DFT results

Crystal; Symmetry; System; Theory; Result
monoclinic magnesium tungstate; -; W-site Zn (Zn_W), 1 in 4; DFT-HSE06; "lattice parameter a 4.649 angstrom; lattice constant b 5.714 angstrom; c-axis lattice parameter 5.053 angstrom; mean distance between the dopant and its 6 nearest neighbours 2.038 angstrom; relative variation of the volume per atom 2.340 %"
IrMoO5; Amm2; Mo-site Ta (Ta_Mo), 1 in 4; DFT-r2SCAN; "lattice parameter a 3.753 angstrom; lattice constant b 3.907 angstrom; c-axis lattice parameter 12.43 angstrom; mean distance between the dopant and its 6 nearest neighbours 1.975 angstrom; relative variation of the volume per atom 0.695 %"
6H-SiC; P63mc; O substituting for C (site 3 of 3), 1 in 24; DFT-r2SCAN; "lattice parameter a 3.085 angstrom; c-axis lattice parameter 15.12 angstrom; relative variation of the volume per atom 0.498 %"
MgZr2N3; Pnma; Sn substituting for Mg, 1 in 8; DFT-r2SCAN; "lattice parameter a 6.414 angstrom; lattice constant b 4.532 angstrom; c-axis lattice parameter 9.622 angstrom; mean distance between the dopant and its 6 nearest neighbours 2.233 angstrom; relative variation of the volume per atom 0.713 %"